Calculated properties

r2SCAN meta-GGA predicts that C3 Pr2 W2 (C2/m) has a volumetric mass density of 10.05 g/cm^3, a decomposition energy (negative if stable) of -9 meV per atom and an electronic DOS g(E_F) of 0.28 per eV per atom.
r2SCAN meta-GGA gives N2 Nb1 Sc1 (P6_3/mmc) a formation energy from the elements of -1.87 eV per atom.
Boltzmann equation in r²SCAN+rVV10 gives Ga4 Mn1 S8 Zn1 (P-4) (remark: without scattering by spins) a κ_L anisotropy (max/min) at 300 K from the r²SCAN phonon BTE of 1.32, a minimum over directions of the lattice thermal conductivity κ_l at 300 K from r2SCAN Boltzmann transport of 9.95 W/(m·K) and an average lattice thermal conductivity at 300 K (r2SCAN+rVV10) of 11.02 W/(m·K).
HSE06 hybrid DFT predicts that BeCdSn2P4 (I-4) has a hole Fermi surface complexity factor (HSE06) of 1.2, a hole mass m_h along the lowest-mass direction with the HSE06 hybrid functional of 0.39 m0, a m_h* in the heaviest direction (HSE06) of 0.48 m0, a min[E_VB1(k) − E_VB2(k)] for the top two valence bands near the VBM (HSE06) of 0.06 eV, an assured hole Fermi surface complexity factor (HSE06) of 1.2 and an assured valence-band density of states effective mass at the HSE06 level of 0.47 m0.
r2SCAN meta-GGA gives SrSeO4 (strontium selenate) (P2_1/c) a net magnetic moment μ of 0.00 μB per atom.
r2SCAN meta-GGA predicts that SrRhP (P213) has a mean atomic volume of 21.2 Å³/atom.
r2SCAN meta-GGA predicts that the (110) surface of ZnAl2GeN4 (I-42m) has a surface formation energy of 2.26 J m-2.
r²SCAN+rVV10 predicts that Mg2 Te3 Zn1 (Cmc2_1) has a mean atomic volume of 31.6 Å³/atom.
r2SCAN meta-GGA gives Cs1 Li1 S2 Zn1 (I-4m2) a r2SCAN electronic dielectric constant of 4.29.
r2SCAN meta-GGA gives Fe1 Mo1 Si1 (Pnma) an ω_p,min over all directions of 1.28 eV, a maximum plasma frequency over all directions of 2.65 eV, a plasma frequency for light polarized along a of 1.28 eV, a Drude plasma frequency for E ∥ b of 2.65 eV, an ω_p (E ∥ c) of 1.89 eV and an RMS Fermi velocity v_F,rms of 1.98 10⁵ m/s.
HSE06 with independent particles, at long wavelengths gives Mn1 S6 Ti2 (P-3m1) a Δn(ω→0) (IPA on HSE06 bands) of 0.787 and a zero-frequency refractive index n(0) from HSE06 bands in the IPA of 3.35.
r2SCAN meta-GGA gives Os13 Re3 (Amm2) a net magnetic moment μ of 0.00 μB per atom.
Experiment gives Cu2MgSiS4 (Pmn21) a density of 3.392 g/cm³ (orthorhombic, from X-ray cell). r2SCAN meta-GGA gives wurtz-stannite Cu2MgSiS4 a volumetric mass density of 3.43 g/cm^3, a decomposition energy (negative if stable) of 2 meV per atom and a cohesive energy per atom of 4.09 eV per atom.
G₀W₀@r²SCAN predicts that P3 Tc1 (Pnma) has an onset energy of fast electron-initiated impact ionization (G0W0) of 3.57 eV, a calculated G0W0 band gap used for the impact ionization rates of 0.59 eV, a G0W0 onset energy for rapid impact ionization by hot holes of 3.3 eV and a G0W0 electron lifetime at 15 eV above the CBM of 0.53 fs.
r2SCAN meta-GGA predicts that cubic STO (Pm-3m) has a net magnetic moment μ of 0.00 μB per atom.
an optimally tuned hybrid (PBE-based, with a spin-orbit correction) gives CsTlHg2Se4 (I222) a calculated smallest vertical gap minus fundamental gap at the optimally tuned hybrid level of 0.14 eV.
r²SCAN+DMFT at 600 K with no U on the anions gives YIrO4 (P21/c) (remark: as a metal, which may be false) a DMFT-calculated visible light transmission (VLT) through a 10 nm layer of 64.3 % and a calculated paramagnetic-state gap in the dynamical mean-field theory calculation of optical properties of 0.0 eV.
When Mn3Cr2Ge3O12 (Ia-3d) is measured, the saturation moment per atom is 0.51 μB (garnet, extrapolated to 0 K; not saturated at 60 kOe). r²SCAN+U gives Mn3Cr2Ge3O12 garnet a maximum local magnetic moment of 4.41 Bohr magnetons, a net magnetization of 1.12 T and an energy gain of the FM state over the most stable alternative spin configuration of 1 meV per magnetic atom.
r²SCAN with the RPA's correction gives a neutral O vacancy defect (v_O) in ilmenite-type magnesium metastannate a RPA-corrected vacancy formation energy of the most electronegative element of 4.87 eV.
r²SCAN's bands fitted to HSE06's (with spin-orbit coupling) predicts that rhombohedral C60 polymer (carbon) has an energy gap E_g of the band structure used, at the HSE06+SOC level of 1.32 eV.
r2SCAN meta-GGA gives BaFe2O4 (barium monoferrite) (Cmc2_1) a bulk modulus K of 74 GPa.
r2SCAN meta-GGA predicts that KPr3Se4 (P63/mmc) has a r2SCAN plasma frequency of 3.15 eV, a phonon-limited electrical resistivity at 77 K from the Ziman formula of 23.94 micro-ohm cm, a r2SCAN Drude scattering time τ at 300 K of 4.5 fs, a temperature coefficient of the phonon-limited resistivity at 300 K in r2SCAN of 0.343 % per K, a resistivity anisotropy ρ_max/ρ_min (r2SCAN) of 9.43 and a ρ_ph(300 K) along the best-conducting direction (r2SCAN) of 77.95 micro-ohm cm.
r2SCAN meta-GGA predicts that Pt2 Sm5 Te2 (Cmce) has a mean atomic volume of 27.9 Å³/atom.
r2SCAN meta-GGA gives Be2 Sc3 Si4 (C2/m) a formation energy from the elements of -0.63 eV per atom.
r2SCAN meta-GGA predicts that the (631) surface of W4Mo5 (I4/mmm) has a surface formation energy of 3.38 J m-2.
HSE06 hybrid DFT gives Bi3AsTe6 (R3m) a calculated smallest direct gap of 0.80 eV.
HSE06 hybrid DFT gives Ba1 Ge1 Mg3 N4 (P-1) a calculated E_gap of 3.65 eV.
r²SCAN+D4 predicts that Ge1 Sc1 Te4 (P-1) has a net magnetic moment μ of 0.00 μB per atom.
r2SCAN meta-GGA predicts that Sr2ZnAl (R3m) has a volumetric mass density of 3.10 g/cm^3, a decomposition energy (negative if stable) of 10 meV per atom, a cohesive energy per atom of 2.38 eV per atom and an electronic DOS g(E_F) of 0.85 per eV per atom.
r²SCAN0, of the electrons alone, at long wavelengths gives Sr12Al14O33 (S12A7) (P1) an index of refraction (n) of 1.581 and an optical anisotropy Δn of 0.008.
r2SCAN meta-GGA gives the (012) face of Ba2 S3 Zn1 (Pnma) a surface formation energy of 0.47 J m-2.
r²SCAN+rVV10 predicts that Au1 In1 Se2 (I-42m) (anion: Se) has a hydrolysis energy (forming H2Se) of 0.15 eV per H₂O.